Pd$_7$Pb (space group I4/mmm) was studied in MS-B86bl, where its electronic DOS in a window of about ±0.2 eV centered on the Fermi energy equals 1.210 states/eV per atom.
Within HSE06, Hf2VCN2 (space group Cm) (on the lattice of Nb2VCN2) is found to have an electronic DOS in a window of about ±0.2 eV centered on the Fermi energy of 0.513 states/eV per atom.
Within PBEsol+SOC, LaAuZnGa$_2$ (space group I$\bar{4}$m2) is found to have an electronic DOS in a window of about ±0.2 eV centered on the Fermi energy of 0.382 states/eV per atom.
MgCuAl (space group Imma) was studied in r2SCAN, where its electronic DOS in a window of about ±0.2 eV centered on the Fermi energy equals 0.217 states/eV per atom, its direction-averaged Drude plasma frequency equals 5.429 eV and its ρ$_{0λ}$ averaged over transport directions equals 16.95 10⁻¹⁶ Ω m².
Within AM05, V$_2$Cu$_3$Ir$_3$ (space group P$\bar{6}$m2) (with the lattice vectors of V$_2$Ru$_3$Ir$_3$) is found to have an electronic DOS in a window of about ±0.2 eV centered on the Fermi energy of 0.750 states/eV per atom.
TiVNi (space group I4mm) (with the lattice vectors of TiNbNi) was studied in vdW-DF3-opt2, where its electronic DOS in a window of about ±0.2 eV centered on the Fermi energy equals 1.052 states/eV per atom and its average v$_F$ equals 2.221 10⁵ m/s.
Within vdW-DF-cx, ordered Hf$_{0.5}$Zr$_{1.5}$Ag (space group P4mm) is found to have an electronic DOS in a window of about ±0.2 eV centered on the Fermi energy of 0.615 states/eV per atom.
KAgPCl$_6$ (space group C2) was studied in r2SCAN, where its electronic DOS in a window of about ±0.2 eV centered on the Fermi energy equals 0.338 states/eV per atom.
In3AlP2N2 (space group Cmm2) was studied in HSE06, where its electronic DOS in a window of about ±0.2 eV centered on the Fermi energy equals 0.043 states/eV per atom.
Within r2SCAN, InAl$_2$BSb$_4$ (space group Amm2) is found to have an electronic DOS in a window of about ±0.2 eV centered on the Fermi energy of 0.035 states/eV per atom.
VPbO$_2$ (space group R$\bar{3}$m) (uniaxially strained by +2% along [11$\bar{2}$0]) was studied in PBEsol+SOC, where its electronic DOS in a window of about ±0.2 eV centered on the Fermi energy equals 0.819 states/eV per atom, its largest local spin magnetic moment μ$_{spin}$ equals 1.662 Bohr magnetons and its largest magnitude of the atomic orbital moment μ$_L$ equals 0.044 Bohr magnetons.
Ca$_2$InGaN$_2$ (space group P4mm) (external pressure of 6 GPa) was studied in r2SCAN, where its electronic DOS in a window of about ±0.2 eV centered on the Fermi energy equals 0.126 states/eV per atom.
Within HSE12, WNb$_2$C$_3$ (space group Cm) is found to have an electronic DOS in a window of about ±0.2 eV centered on the Fermi energy of 0.382 states/eV per atom.
Within PBEsol+D3, AlSn3Cu2 (space group Fmm2) (-3.6% uniaxial strain along [010]) is found to have an electronic DOS in a window of about ±0.2 eV centered on the Fermi energy of 0.366 states/eV per atom.
Within WC, KRhF$_6$ (space group R$\bar{3}$) (external pressure of 5 GPa) is found to have an electronic DOS in a window of about ±0.2 eV centered on the Fermi energy of 0.730 states/eV per atom, a spin polarisation near the Fermi level of -99.90 % and a largest local spin magnetic moment μ$_{spin}$ of 1.172 Bohr magnetons.
CoB (space group P63/mmc) (on the lattice of PtB) was studied in r2SCAN, where its electronic DOS in a window of about ±0.2 eV centered on the Fermi energy equals 0.647 states/eV per atom, its average v$_F$ equals 3.111 10⁵ m/s, its spin polarisation near the Fermi level equals -48.03 % and its largest local spin magnetic moment μ$_{spin}$ equals 1.750 Bohr magnetons.
Within HISS, Nb$_3$Mo$_3$PtAl (space group Pmm2) is found to have an electronic DOS in a window of about ±0.2 eV centered on the Fermi energy of 0.684 states/eV per atom.
orthorhombic IrSi was studied in LDA (remark: doubtful: the average over energy may be far from the value at the Fermi level itself, and can even change the other way), where its electronic DOS in a window of about ±0.2 eV centered on the Fermi energy equals 0.435 states/eV per atom.
Within LAK, Co$_2$HfGa (space group P4/mmm) (-1.5% equibiaxial strain in (001)) is found to have an electronic DOS in a window of about ±0.2 eV centered on the Fermi energy of 0.469 states/eV per atom and an average v$_F$ of 3.865 10⁵ m/s.
Within N12, MoRu (space group Pmma) is found to have an electronic DOS in a window of about ±0.2 eV centered on the Fermi energy of 1.226 states/eV per atom and an average v$_F$ of 3.661 10⁵ m/s.
LuCoIrGe2 (space group I-4m2) was studied in r2SCAN, where its electronic DOS in a window of about ±0.2 eV centered on the Fermi energy equals 0.357 states/eV per atom.
Pb3SiGe4 (space group Amm2) was studied in r²SCAN+rVV10+SOC, where its electronic DOS in a window of about ±0.2 eV centered on the Fermi energy equals 0.119 states/eV per atom.
Within PBEsol, VSb2 (space group I4/mcm) (-3% biaxial strain in the (110) plane) is found to have an electronic DOS in a window of about ±0.2 eV centered on the Fermi energy of 0.762 states/eV per atom, a strain energy per atom of 28.35 meV per atom and a mean in-plane stress (negative in compression) of -8.348 GPa.
InGa3AsSb3 (space group Cm) (at 1.5 GPa) was studied in optB88-vdW, where its electronic DOS in a window of about ±0.2 eV centered on the Fermi energy equals 0.395 states/eV per atom.